DFT results

| crystal | system | functional | remark | shortest bond from adsorbate F to surface Si [Å] | shortest bond from adsorbate F to surface Ti [Å] |
|---|---|---|---|---|---|
| atomic F adsorbed on Si-terminated C54-TiSi2(111) precovered with 13.2 F per nm² | slab area 1.36 × 10⁻¹⁴ cm² per cell | rev-vdW-DF2 | the surface itself rearranges; the layer rearranges into a lower form than its reference; the layer has a lower arrangement that the search missed; the search may have missed a lower arrangement of the layer; may include a further rebuilding of the surface; the layer is metastable | 1.70 | 2.17 |